Computed values

Q: What does r2SCAN give for fluorite-type nickel disilicide (biaxially strained by +2.25% in the (110) plane, cell otherwise fixed)?
A: The mean nearest-neighbour (NN) spacing is 2.358 Å, the shortest Si–X distance (X in the first shell) is 2.358 Å and the longest Si bond length in the first coordination shell is 2.375 Å.

Task: estimate the r2SCAN result for GaTaO4 (C2/m) (on the lattice of InTaO4).
Answer: mean nearest-neighbour (NN) spacing 1.944 Å and average of the 6 shortest interatomic distances from the Ga site 2.116 Å

Task: estimate the r2SCAN result for In4LiI5 (R-3m) (on the lattice of Ag4LiI5).
Answer: mean nearest-neighbour (NN) spacing 3.027 Å and average of the 6 shortest interatomic distances from the In site 3.116 Å

Q: What does r2SCAN give for orthorhombic ordered Hf$_{0.5}$Zr$_{0.5}$Ni$_2$B$_2$ (Cmmm) (under +1.2% shear between [001] and [010])?
A: The mean nearest-neighbour (NN) spacing is 2.076 Å, the shortest B–X distance (X in the first shell) is 1.768 Å and the longest B bond length in the first coordination shell is 1.779 Å.

Task: estimate the r2SCAN result for tetragonal Rb$_2$ZnF$_4$ (rubidium tetrafluorozincate) (I4/mmm) (same cell size and shape as Rb$_2$CdF$_4$).
Answer: mean nearest-neighbour (NN) spacing 2.305 Å and average of the 6 shortest interatomic distances from the Zn site 2.125 Å

Task: estimate the r2SCAN result for tetragonal ordered Mg$_{0.5}$Zn$_{0.5}$GeP$_2$ (I$\bar{4}$) (same cell size and shape as MgCdGe$_2$P$_4$).
Answer: mean nearest-neighbour (NN) spacing 2.402 Å and average of the 4 shortest interatomic distances from the Zn site 2.458 Å

Q: What does r2SCAN give for orthorhombic MgTiO$_3$ (magnesium titanate) (Cmcm) (same cell size and shape as MgGeO$_3$)?
A: The mean nearest-neighbour (NN) spacing is 1.948 Å and the average of the 6 shortest interatomic distances from the Ti site is 1.935 Å.

Q: What does r2SCAN give for hexagonal VGe$_2$ (vanadium digermanide) (P6$_2$22) (same cell size and shape as TiGe$_2$)?
A: The mean nearest-neighbour (NN) spacing is 2.671 Å and the average of the 10 shortest interatomic distances from the V site is 2.770 Å.

Q: What does r2SCAN give for trigonal Cd$_2$MgSe$_3$ (P$\bar{3}$m1) (same cell size and shape as MgCd$_2$S$_3$)?
A: The mean nearest-neighbour (NN) spacing is 2.674 Å and the average of the 6 shortest interatomic distances from the Se site is 2.691 Å.

Q: What does r2SCAN give for tetragonal AgHfPdSi$_2$ (I$\bar{4}$m2) (same cell size and shape as HfPdCuSi$_2$)?
A: The mean nearest-neighbour (NN) spacing is 2.413 Å and the average of the 8 shortest interatomic distances from the Ag site is 2.542 Å.

Task: estimate the r2SCAN result for rhombohedral ordered In$_{0.75}$Al$_{0.25}$As (R3m) (under uniaxial strain of +2.4% in the [11$\bar{2}$0] direction, other dimensions fixed).
Answer: mean nearest-neighbour (NN) spacing 2.580 Å, shortest In–X distance (X in the first shell) 2.631 Å and longest In bond length in the first coordination shell 2.668 Å

Task: estimate the r2SCAN result for monoclinic F$_2$GaO$_6$ScSe$_2$ (Pm) (same cell size and shape as LuScSe$_2$O$_6$F$_2$).
Answer: mean nearest-neighbour (NN) spacing 1.808 Å and average of the 7 shortest interatomic distances from the Ga site 2.171 Å